DFT results

[vdW-DF-C09] tetragonal KLaHf₂O₆ [#121], neutral V_O center (4-fold site), 40-atom cell: calculated maximum bandgap in the neighbourhood of the Fermi energy = 2.841 eV, calculated ε(lowest unoccupied) − ε(highest occupied) = 1.012 eV
[DFT-PBEsol] vacancy-ordered double perovskite rubidium hexabromostannate [#225], (111) slab, 18.4 Å film: electron affinity χ = 5.02 eV
[DFT (LDA)] monoclinic W₂S₃Se [#6], two-dimensional crystal, 2 layers (remark: doubtful): E_vac − E_VBM = 5.24 eV
[DFT-PBE] antifluorite lithium selenide, I_Se center, 1 in 16: calculated maximum bandgap in the neighbourhood of the Fermi energy = 2.721 eV, calculated ε(lowest unoccupied) − ε(highest occupied) = 0.000 eV
[DFT-PBE] InSbTe₃, As_Te center (next to 3 In and 3 Sb) in a sheet, 1 in 12: energy of substitution = 0.88 eV
[PET-OMat-S+D3(BJ) (machine-learned potential)] triclinic manganese disulfide [#2], two-dimensional crystal, 1 layer: formation enthalpy = -0.60 eV atom⁻¹
[DFT-PBE] rhombohedral CoAuIn₄ [#166]: formation enthalpy = -0.09 eV atom⁻¹
[rVV10] L10 NiFe [P4/mmm]: total magnetic moment per atom = 1.54 μB/atom; vs experiment: Fe0.5Ni0.5 (alloy, Fm-3m): saturation moment per atom 1.56 μB (single crystal, 300 K, disordered, volume magnetization)